Stillinger-Weber (force field) run on Zn10S6TeSe3 (space group P1) finished: G_H = 33.93 GPa, Hill Young's modulus E_H = 89.47 GPa, largest normal-mode wavenumber at the simulation cell's Brillouin-zone center = 446.5 1/cm, mixing energy relative to Zn5S3Se2 and Zn5S3Te2 in the C2 structure = 4.313 meV/atom
PET-OMat-S (machine-learned potential) run on Nb6BiSb (space group Pm-3) finished: G_H = 43.62 GPa, Hill Young's modulus E_H = 119.4 GPa, largest normal-mode wavenumber at the simulation cell's Brillouin-zone center = 208.2 1/cm, mixing energy relative to Nb3Sb and Nb3Bi in the Pm-3n structure = 2.620 meV/atom, Poisson's ratio (Voigt–Reuss–Hill average) = 0.368, longitudinal wave speed c_L in a polycrystal = 4.667 km s⁻¹
PET-OMAD-S (machine-learned potential) run on Ti2Zn3Rh3 (space group Fmmm) finished: G_H = 54.90 GPa, Hill Young's modulus E_H = 149.0 GPa, largest normal-mode wavenumber at the simulation cell's Brillouin-zone center = 286.9 1/cm, Poisson's ratio (Voigt–Reuss–Hill average) = 0.357, longitudinal wave speed c_L in a polycrystal = 5.232 km s⁻¹, transverse sound velocity v_t of the polycrystalline aggregate = 2.466 km s⁻¹
SevenNet-0+D3(BJ) (machine-learned potential) run on AlInI6O18 (space group P3) finished: G_H = 15.51 GPa, Hill Young's modulus E_H = 39.87 GPa, largest normal-mode wavenumber at the simulation cell's Brillouin-zone center = 780.0 1/cm, mixing energy relative to AlI3O9 and InI3O9 in the P63 structure = 0.921 meV/atom, Poisson's ratio (Voigt–Reuss–Hill average) = 0.285, longitudinal wave speed c_L in a polycrystal = 3.194 km s⁻¹